Computed values

compound; space group; functional; result
triclinic O1 Ti1; #1; r2SCAN+U; K0 148 GPa
Ni4AuAl3; P4/mmm; r2SCAN; cell volume per atom 12.3 Å3/atom
orthorhombic Ca1 F5 In1; #71; r2SCAN; "electron effective mass along a 0.58 m₀; me* along b 0.62 m₀; effective mass of electrons along the crystallographic c axis 0.67 m₀"
Cs2PbO2; P-1; r2SCAN+rVV10 shifted to the HSE06 gap; "refractive index in the long-wavelength limit 1.98; high-frequency dielectric constant 3.93; RI at 589 nm 2.08; long-wavelength refractive-index anisotropy 0.060; refractive-index anisotropy at 589 nm 0.073; photon energy at which the direct absorption coefficient reaches 1 μm⁻¹ 3.18 eV"
monoclinic Bi1 Mg4 Sn1; #15; r2SCAN; average interband ε₂ between 800 and 2500 nm 12
tetragonal La1 Zr8; #139; r2SCAN; "shortest Zr–Zr bond length 3.11 Å; shortest La–Zr distance 3.30 Å"
tetragonal RbCmS4; #125; r2SCAN+rVV10; "Rb 4p electron count per atom (filled states) 6.0; band center ε_4p − E_VBM of occupied Rb states -11.18 eV; Cm 6d electron count per atom (filled states) 2.0; Cm 5f electron count per atom (filled states) 7.1; occupied Cm 5f band center relative to the VBM -2.90 eV; S 3p electron count per atom (filled states) 4.5"
hexagonal As4 Mn6 Sc1; #187; r2SCAN; "magnetization 0.053 T; spin polarization of the density of states at the Fermi level 16 %"
monoclinic Co1 Ni1 Sn4 Y2; #6; r2SCAN; "yttrium 4d density of states at the Fermi energy per eV per yttrium atom 0.29; cobalt 3d density of states at the Fermi energy per eV per cobalt atom 0.57; nickel 3d density of states at the Fermi energy per eV per nickel atom 0.26; tin 5s density of states at the Fermi energy per eV per tin atom 0.018; tin 5p density of states at the Fermi energy per eV per tin atom 0.16"
monoclinic C8H3Cl2FN2; #14; r2SCAN+rVV10; cell volume per atom 12.0 Å3/atom
triclinic Cr1 K1 O3 Rb1; #2; r2SCAN+U; "T_ord (mean field) 128 K; paramagnetic Curie temperature θp 128 K; width of the magnon spectrum 66 meV"
orthorhombic Ga3 Zn1 Zr4; #25; r2SCAN; "ε2 at 3 eV excluding the intraband (Drude) term 12; ε2 at 5 eV excluding the intraband (Drude) term 8.1"